With GGA-PBEsol, we obtain for a neutral O interstitial defect in hcp Al (vs. pure elements, 36 atoms/cell) a formation energy of -3.5 eV.
With GGA-PBE, we obtain for FeS (space group P4/nmm, no. 129) a density of states within about 0.2 eV of the Fermi level of 0.529 states/eV per atom and a mean Fermi velocity of 3.139 10⁵ m/s.